DFT results

GGA-PBEsol gives NaTlCdS₂ in C2/m (remark: without LO-TO splitting) a highest optical phonon frequency at Γ of 252 cm-1.
r²SCAN predicts that Ruddlesden–Popper K₂SrTa₂O₇ (under 3 GPa) has a relative change in volume ΔV/V_0 of -2.574 %.